Computed values

Within GGA-PBEsol, SiGeP2O (P2_1) (+1.5% biaxial strain in (010), no Poisson relaxation) is found to have a conduction-band effective mass of 0.40 m₀.